First-principles data

formula & method & volume [Å3/atom] \\
\hline
chalcopyrite-type CuPN$_{2}$ & r²SCANh & 10 \\
double perovskite ScCa$_{2}$SbO$_{6}$ & HSE06 & 12 \\